Calculated properties

Calculations on a surface O atom (bonded to H and 2 Al, and to Hf of the adsorbate; donating 2 H bonds to O; 0.1 Å above the adsorbate-free surface's top heavy atom) beside the adsorbed product of the step O-H* + HfBr4 → O-HfBr3* + HBr on hydroxylated α-Al₂O₃(0001) termination with 15.3 μ-OH/nm² (θ = 0.73 nm⁻²) with r2SCAN on r2SCAN+rVV10 geometries (remark: the product may have lower forms) yield a Q_Bader of O (ground state) of -1.49 e and a Bader charge of O with the core hole (hole charge included) of -0.93 e.
With r2SCAN meta-GGA, we obtain for the (Hᵢ + Hᵢ) complex in zircon-type hafnium silicate (charge 0, atom: O with 1 Si at 1.62 Å and 2 Hf at 2.21 to 2.28 Å, 1.9 Å from the defect) a QTAIM atomic charge of O in the ground state of -1.49 e and a defect-induced change in the Bader charge on oxygen of -0.01 e.
With r2SCAN meta-GGA, we obtain for Au_Si in alpha-quartz silica in P3₂21 (defect charge of -1) a Bader charge on a single O atom at 1.0 Å from the defect centre of -1.31 e, a Bader charge on a single Si atom at 2.1 Å from the defect centre of 3.20 e, an O Bader charge averaged over 2 atoms located 2.3 Å from the center of the defect of -1.30 e, a Bader charge on a single O atom at 2.8 Å from the defect centre of -1.62 e, a Bader charge on a single O atom at 2.9 Å from the defect centre of -1.33 e and an O Bader charge averaged over 2 atoms located 3.1 Å from the center of the defect of -1.62 e.
With r2SCAN on r2SCAN+rVV10 geometries, we obtain for an O atom (bonded to C, and to Zr of the surface; accepting an H bond from O) of intact adsorbed acetylacetone (enol) on hydroxylated m-ZrO₂(-111) slab with 4.5 bridge-bonded OH per nm² of surface (θ = 0.75 nm⁻²) (remark: at best metastable, as a reacted form is lower; a bond of the surface opens) a Q_Bader of O (ground state) of -1.26 e, a Bader charge of O with the core hole (hole charge included) of -0.74 e and a number of electrons gained by the adsorbate on core-hole formation from Bader analysis, which overestimates the charge transfer of 0.27.
Calculations on a surface O atom (bonded to 2 Ru, and to C of the adsorbate; 0.6 Å above the adsorbate-free surface's top heavy atom) beside intact adsorbed benzaldehyde on (2×2)-O/Ru(0001) (0.25 ML, hcp hollow) (θ = 0.99 nm⁻²) with r2SCAN on r2SCAN+rVV10 geometries (remark: a bond of the surface opens) yield a Q_Bader of O (ground state) of -1.01 e and a Bader charge of O with the core hole (hole charge included) of -0.69 e.
With r2SCAN on r2SCAN+rVV10 geometries, we obtain for a surface O atom (bonded to 2 Hf, and to Si of the adsorbate; 0.1 Å above the adsorbate-free surface's top heavy atom) beside the adsorbed product of the step SiMe3(NMe2) → SiMe3* + NMe2* on bare monoclinic HfO2(-111) (coverage 0.76 per nm²) (remark: the product may have lower forms) a Q_Bader of O (ground state) of -1.50 e and a Bader charge of O with the core hole (hole charge included) of -0.89 e.
With r2SCAN meta-GGA, we obtain for the (Si_Ga + V_O) complex in InGaZnO₄ (IGZO) in P2/m (Ga and Zn ordered in rows, charge +1, on the O site with 2 Ga at 1.88 to 2.15 Å and 2 Zn at 1.97 Å, atom: O with 1 Si at 1.63 Å and 2 Zn at 2.05 to 2.06 Å, 1.6 Å from the defect) (remark: the vacancy's electrons may be shared out unevenly) a QTAIM atomic charge of O in the ground state of -1.51 e and a defect-induced change in the Bader charge on oxygen of -0.21 e.
With r2SCAN on r2SCAN+rVV10 geometries, we obtain for an O atom (bonded to C, and to W of the surface) of intact adsorbed tricarbonyl(2,3-dimethylbutadiene)ruthenium on bare W(110) (coverage 0.88 per nm²) (remark: at best metastable, as a reacted form is lower) a Q_Bader of O (ground state) of -1.16 e, a Bader charge of O with the core hole (hole charge included) of -0.77 e and a number of electrons gained by the adsorbate on core-hole formation from Bader analysis, which overestimates the charge transfer of 0.84.
Calculations on a surface O atom (bonded to H and Zn, and to C of the adsorbate; donating an H bond to O; 0.6 Å above the adsorbate-free surface's top heavy atom) beside intact adsorbed acetic acid on (0001)-oriented wurtzite-phase ZnO, surface-hydroxylated to 5.6 bridging OH groups/nm² (θ = 0.92 nm⁻²) with r2SCAN on r2SCAN+rVV10 geometries (remark: the slab has an unscreened polarization field; at best metastable, as a reacted form is lower; a bond of the surface opens) yield a Q_Bader of O (ground state) of -1.23 e and a Bader charge of O with the core hole (hole charge included) of -0.74 e.
Calculations on a surface O atom (bonded to H and 3 Mg, and to Hf of the adsorbate; 0.2 Å above the adsorbate-free surface's top heavy atom; one of 2 alike) beside the adsorbed product of the step O-H* + Hf(NMe2)4 → O-Hf(NMe2)3* + HNMe2 on OH-terminated MgO(111) with a bridging OH density of 13.1 nm⁻² (θ = 1.09 nm⁻²) with r2SCAN on r2SCAN+rVV10 geometries (remark: the product may have lower forms) yield a Q_Bader of O (ground state) of -1.46 e, a Bader charge of O with the core hole (hole charge included) of -0.93 e and an initial-state O 1s CLS range over like atoms (max − min) of 0.11 eV.
With r2SCAN on r2SCAN+rVV10 geometries, we obtain for an O atom (bonded to H and O; donating an H bond to N) of intact adsorbed H2O2 on clean TiN(100) slab (θ = 0.86 nm⁻²) (remark: at best metastable, as a reacted form is lower) a Q_Bader of O (ground state) of -0.64 e, a Bader charge of O with the core hole (hole charge included) of -0.60 e and a number of electrons gained by the adsorbate on core-hole formation from Bader analysis, which overestimates the charge transfer of 0.99.
With r2SCAN on r2SCAN+rVV10 geometries, we obtain for an O atom (in C3H6O2; bonded to H and C) of reacted EtCOOH (inserted into a surface Si-Si bond) on Si(100)-(2×1) slab with one OH at the same end of every dimer in a row and one H at the opposite end (θ = 0.85 nm⁻²) (remark: other products may be lower) a Q_Bader of O (ground state) of -1.23 e, a Bader charge of O with the core hole (hole charge included) of -0.81 e and a number of electrons gained by the adsorbate on core-hole formation from Bader analysis, which overestimates the charge transfer of 0.28.
Calculations on an O atom (bonded to 1 Al at 2.00 Å, 2 W at 2.12 to 2.33 Å and 1 Hf at 2.28 Å; bonded to the added Al; 1.8 Å into the monoclinic HfO2(010) from the electrode's outer plane) at Al on Hf's site (3.0 Å into the monoclinic HfO2(010) from the electrode's outer plane) in a stack of sandwich of m-phase HfO₂(010) between tungsten (110) slabs (oxygen content raised by 5.6 atoms per nm²) with r2SCAN meta-GGA (remark: one small model of the interface) yield a topological (Bader) charge of O in the ground state of -1.38 e and an electron accumulation on the atom upon its core ionization, counted over bands within approx. 1 eV of the Fermi level of -0.02.
Calculations on the (F_O + Mg_In) complex in bixbyite indium(III) oxide in Ia-3 (charge 0, on the In site with 6 O at 2.18 Å, atom: O with 1 Mg at 2.06 Å and 3 In at 2.11 to 2.21 Å, 2.1 Å from the defect) with r2SCAN meta-GGA yield a QTAIM atomic charge of O in the ground state of -1.34 e and a defect-induced change in the Bader charge on oxygen of -0.05 e.
Calculations on O hopping between interstitial positions in V (vanadium) in Im-3m (highest-energy TS for 3D migration, O neighbors: 4 V) with r2SCAN meta-GGA (remark: run without spin, though r2SCAN would give the crystal moments) yield an O Bader charge of -1.32 e and an O Bader volume of 9.0 Å³.
With r2SCAN meta-GGA, we obtain for Pb_Ga in beta-gallium(III) oxide in C2/m (+1 charge state, on the gallium site with 6 oxygen neighbors between 1.94 and 2.07 Å) an O Bader charge averaged over 3 atoms located 2.1 Å from the center of the defect of -1.22 e, an O Bader charge averaged over 3 atoms located 2.2 Å from the center of the defect of -1.25 e, a Ga Bader charge averaged over 2 atoms located 3.1 Å from the center of the defect of 2.00 e, a Ga Bader charge averaged over 2 atoms located 3.2 Å from the center of the defect of 2.00 e, a Bader charge on a single O atom at 3.3 Å from the defect centre of -1.30 e and a Ga Bader charge averaged over 4 atoms located 3.4 Å from the center of the defect of 1.91 e.
With r2SCAN meta-GGA, we obtain for the (V_Hf + Hᵢ) complex in HfZrO₄ (HZO) in Pc (polar orthorhombic phase, alternating Hf/Zr (001) layers, charge state -1) a Bader charge on a single O atom at 1.6 Å from the defect centre of -1.36 e, a Bader charge on a single O atom at 1.9 Å from the defect centre of -0.65 e, a Bader charge on a single O atom at 2.0 Å from the defect centre of -1.28 e, a Bader charge on a single O atom at 2.3 Å from the defect centre of -1.28 e, a Bader charge on a single O atom at 2.4 Å from the defect centre of -0.77 e and a Bader charge on a single O atom at 2.8 Å from the defect centre of -1.32 e.
Calculations on an additional O atom in a-W₂N (single-cell value, site of lowest energy, neighbors W (2.05 Å), W (2.10 Å), W (2.11 Å), W (2.17 Å)) with r2SCAN meta-GGA (remark: a learned potential made the glass) yield a q_Bader(O) of -1.22 e, an approximate partial volume of O of 1.3 Å³ and a Δr_max over all host atoms (found for N) of 1.20 Å.
Calculations on an O atom (bonded to O, and to Ir of the surface; one of 2 alike) of intact adsorbed O2 on clean (111) surface of iridium (θ = 0.98 nm⁻²) with r2SCAN on r2SCAN+rVV10 geometries yield a Q_Bader of O (ground state) of -0.34 e, a Bader charge of O with the core hole (hole charge included) of -0.29 e and a number of electrons gained by the adsorbate on core-hole formation from Bader analysis, which overestimates the charge transfer of 0.88.
With r2SCAN meta-GGA, we obtain for the (V_O + V_Ti) complex in rutile titanium dioxide (defect charge of -2) a Bader charge on a single O atom at 4.2 Å from the defect centre of -1.14 e, a Bader charge on a single Ti atom at 4.4 Å from the defect centre of 2.31 e and a Bader charge on a single O atom at 4.7 Å from the defect centre of -1.15 e.
Calculations on the (Hᵢ + Hᵢ) complex in hexagonal lanthana (charge +2, on the O site with 4 La at 2.37 to 2.45 Å, atom: O with 1 H at 0.99 Å, 6 La at 2.64 to 3.05 Å and 1 O at 2.68 Å, 1.0 Å from the defect) with r2SCAN meta-GGA yield a QTAIM atomic charge of O in the ground state of -1.42 e and a defect-induced change in the Bader charge on oxygen of 0.02 e.
With r2SCAN on r2SCAN+rVV10 geometries, we obtain for an O atom (in C3NiO3; bonded to C; one of 3 alike) of reacted Ni(CO)4 (split into C3NiO3 (on Ni and Si) and CO (on Ni)) on bare NiSi(010), in the setting Pnma, whose b is the shortest axis (coverage 0.89 per nm²) (remark: the thin slab distorts; the surface is metastable, as it has a lower form; other products may be lower) a Q_Bader of O (ground state) of -1.14 e, a Bader charge of O with the core hole (hole charge included) of -0.72 e, a number of electrons gained by the adsorbate on core-hole formation from Bader analysis, which overestimates the charge transfer of 0.89 and an initial-state O 1s CLS range over like atoms (max − min) of 0.33 eV.